First-principles data

Within HSE06 + spin-orbit coupling, Al0.625Ga0.375As/In0.25Al0.75P on In0.25Al0.75P(001) is found to have a conduction band lineup (second layer measured from the first layer) of -0.266 eV, a valence band lineup (first layer measured from the second layer) of 0.640 eV, a calculated bandgap of the first layer of 1.82 eV and a calculated bandgap of the second layer of 2.20 eV. Within HSE06 + spin-orbit coupling, the AlAs/ZnSe heterojunction, strained to Ge (110) (remark: this method failed a lab check: barrier for electrons) is found to have a conduction band lineup (second layer measured from the first layer) of -0.171 eV. Within HSE06 + spin-orbit coupling, the AlAs/GaSb0.125As0.875 heterojunction, strained to GaAs (001) is found to have a conduction band lineup (second layer measured from the first layer) of -0.113 eV, a valence band lineup (first layer measured from the second layer) of -0.802 eV, a calculated bandgap of the first layer of 1.97 eV and a calculated bandgap of the second layer of 1.06 eV. the β-In0.25Al0.75GaO3/β-Ga2O3 heterojunction, strained to β-In0.25Al0.75GaO3 (001) was studied in a dielectric-dependent hybrid + spin-orbit coupling, where its conduction band lineup (second layer measured from the first layer) equals -0.428 eV, its calculated bandgap of the first layer equals 5.50 eV and its calculated bandgap of the second layer equals 5.04 eV. Within HSE06 + spin-orbit coupling, the ZnTe0.6875S0.3125/Cd0.75Zn0.25Se heterojunction, strained to InP (110) is found to have a conduction band lineup (second layer measured from the first layer) of -0.771 eV, a valence band lineup (first layer measured from the second layer) of 0.556 eV, a calculated bandgap of the first layer of 1.72 eV and a calculated bandgap of the second layer of 1.51 eV. the β-Ga1.75In0.25O3/β-Ga2O3 heterojunction, strained to β-Ga2O3 (001) was studied in a dielectric-dependent hybrid + spin-orbit coupling, where its conduction band lineup (second layer measured from the first layer) equals 0.168 eV, its calculated bandgap of the first layer equals 4.86 eV and its calculated bandgap of the second layer equals 5.04 eV. the InP0.875As0.125/Al0.5625In0.4375As heterojunction, strained to InP (001) was studied in HSE06 + spin-orbit coupling, where its conduction band lineup (second layer measured from the first layer) equals 0.366 eV, its valence band lineup (first layer measured from the second layer) equals -0.0726 eV, its calculated bandgap of the first layer equals 1.23 eV and its calculated bandgap of the second layer equals 1.53 eV. In0.3125Ga0.6875As0.9375P0.0625/GaAs on In0.125Al0.875As(001) was studied in HSE06 + spin-orbit coupling, where its conduction band lineup (second layer measured from the first layer) equals 0.226 eV, its valence band lineup (first layer measured from the second layer) equals 0.00676 eV, its calculated bandgap of the first layer equals 0.905 eV and its calculated bandgap of the second layer equals 1.14 eV. the Ge0.96875Si0.03125/Ge0.84375Si0.15625 heterojunction, strained to Ge0.96875Si0.03125 (001) was studied in HSE06 + spin-orbit coupling, where its conduction band lineup (second layer measured from the first layer) equals 0.0299 eV, its valence band lineup (first layer measured from the second layer) equals 0.0800 eV, its calculated bandgap of the first layer equals 0.746 eV and its calculated bandgap of the second layer equals 0.856 eV. the Zn0.875Mg0.125O/ZnO heterojunction, strained to ZnO (0001) was studied in HSE06 + spin-orbit coupling, where its conduction band lineup (second layer measured from the first layer) equals -0.178 eV, its calculated bandgap of the first layer equals 2.74 eV and its calculated bandgap of the second layer equals 2.47 eV. Within HSE06 + spin-orbit coupling, the AlP0.5As0.5/Ga0.9375In0.0625P heterojunction, strained to GaAs (001) is found to have a conduction band lineup (second layer measured from the first layer) of 0.184 eV, a valence band lineup (first layer measured from the second layer) of -0.438 eV, a calculated bandgap of the first layer of 1.92 eV and a calculated bandgap of the second layer of 1.67 eV. the β-Al0.25In0.5Ga1.25O3/β-Al0.75In0.5Ga0.75O3 heterojunction, strained to β-Ga2O3 (010) was studied in a dielectric-dependent hybrid + spin-orbit coupling, where its conduction band lineup (second layer measured from the first layer) equals 0.284 eV, its calculated bandgap of the first layer equals 4.58 eV and its calculated bandgap of the second layer equals 4.96 eV. the Ge/Ge0.28125Si0.71875 heterojunction, strained to Si0.90625Sn0.09375 (110) was studied in HSE06 + spin-orbit coupling, where its conduction band lineup (second layer measured from the first layer) equals -0.221 eV, its valence band lineup (first layer measured from the second layer) equals 0.685 eV, its calculated bandgap of the first layer equals 0.535 eV and its calculated bandgap of the second layer equals 1.00 eV. the Si/Ge0.0625Si0.9375 heterojunction, strained to Si0.6875Ge0.3125 (001) was studied in HSE06 + spin-orbit coupling, where its conduction band lineup (second layer measured from the first layer) equals 0.0462 eV, its valence band lineup (first layer measured from the second layer) equals -0.0289 eV, its calculated bandgap of the first layer equals 0.918 eV and its calculated bandgap of the second layer equals 0.935 eV. Within HSE06 + spin-orbit coupling, the GaAs/In0.125Ga0.875As0.375P0.625 heterojunction, strained to GaAs (001) is found to have a conduction band lineup (second layer measured from the first layer) of 0.199 eV, a valence band lineup (first layer measured from the second layer) of 0.201 eV, a calculated bandgap of the first layer of 1.30 eV and a calculated bandgap of the second layer of 1.70 eV. GaAs/AlAs on GaAs0.7P0.3(110) was studied in HSE06 + spin-orbit coupling, where its conduction band lineup (second layer measured from the first layer) equals -0.154 eV, its valence band lineup (first layer measured from the second layer) equals 0.586 eV, its calculated bandgap of the first layer equals 1.39 eV and its calculated bandgap of the second layer equals 1.82 eV. In experiments on the interface of GaAs with AlAs, the conduction band offset is 0.29 eV (AlAs's edge is the higher, 300 K) and the valence band offset is 0.55 eV (in size). Within HSE06 + spin-orbit coupling, the GaP0.6875As0.3125/Al0.1875Ga0.8125As0.8125P0.1875 heterojunction, strained to GaAs (001) is found to have a conduction band lineup (second layer measured from the first layer) of 0.0394 eV, a valence band lineup (first layer measured from the second layer) of -0.0118 eV, a calculated bandgap of the first layer of 1.66 eV and a calculated bandgap of the second layer of 1.68 eV. Within HSE06 + spin-orbit coupling, the Ga0.875In0.125As/In0.25Al0.375Ga0.375As heterojunction, strained to InP (001) is found to have a conduction band lineup (second layer measured from the first layer) of 0.315 eV, a valence band lineup (first layer measured from the second layer) of 0.254 eV, a calculated bandgap of the first layer of 0.616 eV and a calculated bandgap of the second layer of 1.19 eV. Si0.3125Ge0.6875/Ge on Si0.625Ge0.375(001) was studied in HSE06 + spin-orbit coupling, where its conduction band lineup (second layer measured from the first layer) equals 0.145 eV, its valence band lineup (first layer measured from the second layer) equals -0.329 eV, its calculated bandgap of the first layer equals 0.833 eV and its calculated bandgap of the second layer equals 0.649 eV. Within HSE06 + spin-orbit coupling, the GaAs/GaSb0.25As0.75 heterojunction, strained to GaAs (001) is found to have a conduction band lineup (second layer measured from the first layer) of 0.0212 eV, a valence band lineup (first layer measured from the second layer) of -0.384 eV, a calculated bandgap of the first layer of 1.30 eV and a calculated bandgap of the second layer of 0.941 eV. Within HSE06 + spin-orbit coupling, In0.9375Ga0.0625As/In0.3125Al0.5Ga0.1875As on InP(001) is found to have a conduction band lineup (second layer measured from the first layer) of 0.726 eV, a valence band lineup (first layer measured from the second layer) of 0.326 eV, a calculated bandgap of the first layer of 0.346 eV and a calculated bandgap of the second layer of 1.40 eV. Within HSE06 + spin-orbit coupling, the Si0.65625Ge0.21875Sn0.125/Ge heterojunction, strained to Ge (001) is found to have a conduction band lineup (second layer measured from the first layer) of 0.309 eV, a valence band lineup (first layer measured from the second layer) of -0.318 eV, a calculated bandgap of the first layer of 0.724 eV and a calculated bandgap of the second layer of 0.716 eV. the Al0.4375Ga0.5625As0.625Sb0.375/In0.125Ga0.875As0.625Sb0.375 heterojunction, strained to InP (001) was studied in HSE06 + spin-orbit coupling, where its conduction band lineup (second layer measured from the first layer) equals -0.475 eV, its valence band lineup (first layer measured from the second layer) equals -0.202 eV, its calculated bandgap of the first layer equals 1.27 eV and its calculated bandgap of the second layer equals 0.596 eV. Within HSE06 + spin-orbit coupling, the In0.125Al0.1875Ga0.6875As/Ga0.75In0.25As heterojunction, strained to GaAs (001) is found to have a conduction band lineup (second layer measured from the first layer) of -0.280 eV, a valence band lineup (first layer measured from the second layer) of -0.154 eV, a calculated bandgap of the first layer of 1.38 eV and a calculated bandgap of the second layer of 0.950 eV. the Ga0.5Al0.5Sb/In0.6875Al0.3125As0.8125Sb0.1875 heterojunction, strained to In0.9375Al0.0625As (110) was studied in HSE06 + spin-orbit coupling, where its conduction band lineup (second layer measured from the first layer) equals -0.864 eV, its valence band lineup (first layer measured from the second layer) equals 0.468 eV, its calculated bandgap of the first layer equals 1.08 eV and its calculated bandgap of the second layer equals 0.682 eV. the Cd0.8125Zn0.1875Se/Cd0.5Mg0.5S0.4375Se0.5625 heterojunction, strained to Zn0.25Cd0.75Se (001) was studied in HSE06 + spin-orbit coupling, where its conduction band lineup (second layer measured from the first layer) equals 0.522 eV, its valence band lineup (first layer measured from the second layer) equals 0.540 eV, its calculated bandgap of the first layer equals 1.49 eV and its calculated bandgap of the second layer equals 2.55 eV. Within HSE06 + spin-orbit coupling, In0.5Ga0.5P/In0.125Al0.3125Ga0.5625As0.5625P0.4375 on GaAs(001) is found to have a conduction band lineup (second layer measured from the first layer) of 0.144 eV, a valence band lineup (first layer measured from the second layer) of -0.144 eV, a calculated bandgap of the first layer of 1.94 eV and a calculated bandgap of the second layer of 1.94 eV. Within HSE06 + spin-orbit coupling, Al0.25Ga0.75As0.6875Sb0.3125/Al0.8125Ga0.1875As0.6875Sb0.3125 on AlAs0.6875Sb0.3125(001) is found to have a conduction band lineup (second layer measured from the first layer) of 0.222 eV, a valence band lineup (first layer measured from the second layer) of 0.264 eV, a calculated bandgap of the first layer of 1.11 eV and a calculated bandgap of the second layer of 1.60 eV. the In0.125Al0.5625Ga0.3125As/In0.5625Al0.4375As0.8125P0.1875 heterojunction, strained to InP (001) was studied in HSE06 + spin-orbit coupling, where its conduction band lineup (second layer measured from the first layer) equals -0.172 eV, its valence band lineup (first layer measured from the second layer) equals 0.133 eV, its calculated bandgap of the first layer equals 1.49 eV and its calculated bandgap of the second layer equals 1.45 eV. the CdSe0.8125S0.1875/InAs0.5625P0.1875Sb0.25 heterojunction, strained to GaSb (110) was studied in HSE06 + spin-orbit coupling (remark: this method failed a lab check: barrier for electrons), where its conduction band lineup (second layer measured from the first layer) equals -0.116 eV. Within HSE06 + spin-orbit coupling, CdSe/MgTe on Zn0.5625Cd0.4375Te(001) is found to have a conduction band lineup (second layer measured from the first layer) of 1.81 eV, a valence band lineup (first layer measured from the second layer) of -0.0667 eV, a calculated bandgap of the first layer of 1.27 eV and a calculated bandgap of the second layer of 3.01 eV. Within HSE06 + spin-orbit coupling, the Ga0.3125In0.6875As/In0.625Al0.375As0.25P0.75 heterojunction, strained to In0.5Al0.5As (001) is found to have a conduction band lineup (second layer measured from the first layer) of 0.784 eV, a valence band lineup (first layer measured from the second layer) of 0.486 eV, a calculated bandgap of the first layer of 0.479 eV and a calculated bandgap of the second layer of 1.75 eV.